Calculated properties

With r²SCAN+rVV10, we obtain for Fe substituting for Ru in LaRuSbO6 [P312] (1 in 6) a net μ_spin per cell of 16 μ_B and a largest on-site spin moment of 4.071 μ_B.
Calculations on neutral Cu in an interstitial position in VCl3 [P-31m, No. 162] (24-atom host supercell) with r²SCAN+D3(BJ) yield a net μ_spin per cell of 13 μ_B and a largest on-site spin moment of 1.957 μ_B.
Calculations on Pd incorporated on the Ca sublattice in cubic CaSiO3 perovskite [Pm-3m, No. 221] (1-in-8 replacement) with DFT (r2SCAN) yield a net μ_spin per cell of 2 μ_B and a largest on-site spin moment of 1.340 μ_B.
With DFT (PBEsol), we obtain for neutral O in an interstitial position in TlNiGaF6 [P312, No. 149] (27-atom host supercell) a net μ_spin per cell of 6 μ_B and a largest on-site spin moment of 1.670 μ_B.
With DFT (r2SCAN), we obtain for a neutral vacancy on the Co sublattice (next to 11 Co and 1 Ni) in MnFe2Co8Ni [Cmm2, No. 35] (36-atom host supercell) (remark: doubtful: the cells may differ in a second way, such as a distortion that only some of them made, so their differences needn't come from the stated change) a net μ_spin per cell of 72.02 μ_B.
With DFT (PBEsol), we obtain for Pb incorporated on the In sublattice in K2NaInSb2 [Cmce, No. 64] (1-in-4 replacement) (remark: doubtful) a net μ_spin per cell of 0.310 μ_B and a largest on-site spin moment of 0.029 μ_B.
Calculations on Ge incorporated on the Al sublattice in AgCuAl2S4 [I-42m, No. 121] (1-in-8 replacement) with DFT (r2SCAN) (remark: doubtful) yield a net μ_spin per cell of 0.111 μ_B and a largest on-site spin moment of 0.020 μ_B.
Calculations on Mn incorporated on the Ag sublattice (site 1 of 2) in BeAg2SiSe4 [I-4, No. 82] (doped with 25% manganese) with r²SCAN+rVV10 yield a net μ_spin per cell of 4.042 μ_B and a largest on-site spin moment of 4.046 μ_B.